## triclinic FeTiO₃ (iron(II) titanate) [P1̄], (001)-oriented surface, on: cation
r2SCAN+U results
E_ads(H₂O) on a metal or metalloid ion: -0.77 eV
E_ads(NH₃) on a metal or metalloid ion: -0.96 eV
E_ads(H₂O) − E_ads(NH₃) on a metal or metalloid ion: 0.19 eV

## trigonal BaMnTeO₆ [P312], (0001)-oriented surface
DFT-r2SCAN results
E_ads(H₂O) on a metal or metalloid ion: -1.09 eV
E_ads(CO) on a metal or metalloid ion: -0.33 eV
E_ads(CO) − E_ads(H₂O) on a metal or metalloid ion: 0.76 eV

## CdZn2O3 [Cc], (010) surface
DFT-r2SCAN results
E_ads(H₂O) on a metal or metalloid ion: -1.30 eV
E_ads(NH₃) on a metal or metalloid ion: -1.30 eV
E_ads(H₂O) − E_ads(NH₃) on a metal or metalloid ion: 0.00 eV

## triclinic K₄CoMo₃O₁₂ [P1̄], (001)-oriented surface
r2SCAN+U results
E_ads(H₂O) on a metal or metalloid ion: -0.66 eV
E_ads(NH₃) on a metal or metalloid ion: -0.42 eV
E_ads(H₂O) − E_ads(NH₃) on a metal or metalloid ion: -0.24 eV

## tetragonal BaTi₄O₆ [P4/mmm], (210)-oriented surface
r2SCAN+U results
remark: with the H2O split
E_ads(H₂O) on a metal or metalloid ion: -1.13 eV
E_ads(H₂O) − E_ads(NH₃) on a metal or metalloid ion: -0.28 eV

## monoclinic Gd₂W₄O₁₅ [P2₁/c], (010)-oriented surface
r2SCAN+U results
E_ads(H₂O) on a metal or metalloid ion: -1.40 eV
E_ads(CO) on a metal or metalloid ion: -0.51 eV
E_ads(CO) − E_ads(H₂O) on a metal or metalloid ion: 0.89 eV

## hübnerite (manganese tungstate), (010)-oriented surface
DFT-r2SCAN results
E_ads(H₂O) on a metal or metalloid ion: -0.80 eV
E_ads(CO) on a metal or metalloid ion: -0.36 eV
E_ads(CO) − E_ads(H₂O) on a metal or metalloid ion: 0.45 eV

## NaNd(SeO4)2 [P-1], (010) surface
DFT-r2SCAN results
E_ads(H₂O) on a metal or metalloid ion: -1.05 eV
E_ads(NH₃) on a metal or metalloid ion: -1.10 eV
E_ads(H₂O) − E_ads(NH₃) on a metal or metalloid ion: 0.05 eV

## double perovskite Ba₂ZnUO₆, (110)-oriented surface
DFT-r2SCAN results
remark: with the H2O split
E_ads(H₂O) on a metal or metalloid ion: -1.33 eV
E_ads(H₂O) − E_ads(NH₃) on a metal or metalloid ion: -0.60 eV

## beta-strontium orthosilicate, (010)-oriented surface, on: cation
DFT-r2SCAN results
remark: with the H2O split
E_ads(H₂O) on a metal or metalloid ion: -1.42 eV
E_ads(CO) − E_ads(H₂O) on a metal or metalloid ion: 1.13 eV

## rhombohedral ZnMnTi₂O₆ [R3], (0001)-oriented surface
r2SCAN+U results
E_ads(H₂O) on a metal or metalloid ion: -0.88 eV
E_ads(CO) on a metal or metalloid ion: -0.45 eV
E_ads(CO) − E_ads(H₂O) on a metal or metalloid ion: 0.43 eV

## orthorhombic Sr₂Mn₂O₅ [Pbam], (130)-oriented surface
r2SCAN+U results
remark: with the H2O split
E_ads(H₂O) on a metal or metalloid ion: -1.50 eV
E_ads(CO) − E_ads(H₂O) on a metal or metalloid ion: 1.22 eV